Computed values

DFT-r2SCAN predicts that Ti3V2Ga3 (space group Immm, no. 71) has a states at the Fermi level of 0.51 per eV per atom.

DFT-r2SCAN gives Zr6MoTe2 (space group P-62m) a states at the Fermi level of 0.84 per eV per atom.

DFT-r2SCAN predicts that FeCo5Al4 (space group P4/mmm, no. 123) has a states at the Fermi level of 0.22 per eV per atom.

DFT-r2SCAN predicts that Ru6CuP4 (space group P-6m2) has a states at the Fermi level of 0.37 per eV per atom.

DFT-r2SCAN gives CrWN2 (space group Amm2, no. 38) a states at the Fermi level of 0.020 per eV per atom.

DFT-r2SCAN predicts that Ca2Pt2Sn (space group C2/c, no. 15) has a states at the Fermi level of 0.50 per eV per atom.

DFT-r2SCAN gives V4Pd5 (space group I4/mmm) a states at the Fermi level of 0.64 per eV per atom.

DFT-r2SCAN predicts that Zr2Ge (space group I4/mmm, no. 139) has a states at the Fermi level of 0.52 per eV per atom.

DFT-r2SCAN gives La3Ir8Sn (space group R3m) a states at the Fermi level of 0.97 per eV per atom.

DFT-r2SCAN predicts that WCo3Ni4 (space group I4/mmm, no. 139) has a states at the Fermi level of 0.71 per eV per atom.

DFT-r2SCAN predicts that CaIr2Zn3 (space group P6/mmm, no. 191) has a states at the Fermi level of 0.53 per eV per atom.

DFT-r2SCAN gives Zr2MoPt (space group P4/mmm) a states at the Fermi level of 0.63 per eV per atom.

DFT-r2SCAN gives Mg4PdCu (space group I422, no. 97) a states at the Fermi level of 0.41 per eV per atom.

DFT-r2SCAN predicts that Mo2NiRh9 (space group P-1, no. 2) has a states at the Fermi level of 1.04 per eV per atom.

DFT-r2SCAN gives Zr9Pt11 (space group I4/m, no. 87) a states at the Fermi level of 0.57 per eV per atom.

DFT-r2SCAN predicts that CaNiAl2 (space group Cmcm, no. 63) has a states at the Fermi level of 0.45 per eV per atom.

r2SCAN+rVV10 gives Cs6AuH4 (space group Cmcm, no. 63) a states at the Fermi level of 0.39 per eV per atom.

DFT-r2SCAN predicts that CrPd3Cu2 (space group Cmmm, no. 65) has a states at the Fermi level of 0.55 per eV per atom.

DFT-r2SCAN predicts that GdTcRhSi2 (space group I-4m2, no. 119) has a states at the Fermi level of 0.52 per eV per atom.

DFT-r2SCAN predicts that NaRh2GeAs (space group I4mm, no. 107) has a states at the Fermi level of 0.26 per eV per atom.

DFT-r2SCAN gives SrNiAl3 (space group Pnma) a states at the Fermi level of 0.38 per eV per atom.

DFT-r2SCAN gives ZrRu2Si2 (space group I4/mmm) a states at the Fermi level of 0.32 per eV per atom.

DFT-r2SCAN predicts that La4FeSn (space group P-1) has a states at the Fermi level of 0.72 per eV per atom.

DFT-r2SCAN gives YIrGe2 (space group Immm, no. 71) a states at the Fermi level of 0.29 per eV per atom.

DFT-r2SCAN gives ZrPd5P (space group P4/mmm, no. 123) a states at the Fermi level of 0.36 per eV per atom.

DFT-r2SCAN predicts that KHg2-type SrAl2 has a states at the Fermi level of 0.17 per eV per atom.

DFT-r2SCAN gives Rh2B (space group Fdd2, no. 43) a states at the Fermi level of 0.83 per eV per atom.

DFT-r2SCAN gives Sc3Co6Si2 (space group Im-3m, no. 229) a states at the Fermi level of 0.57 per eV per atom.

DFT-r2SCAN gives Sc6InAs2Te3 (space group C2/m, no. 12) a states at the Fermi level of 0.40 per eV per atom.

DFT-r2SCAN predicts that SrHg2 (space group P6/mmm, no. 191) has a states at the Fermi level of 0.54 per eV per atom.

DFT-r2SCAN predicts that Ba2RhIr (space group Amm2, no. 38) has a states at the Fermi level of 0.51 per eV per atom.

DFT-r2SCAN predicts that CaMg7Zn5 (space group Imm2, no. 44) has a states at the Fermi level of 0.30 per eV per atom.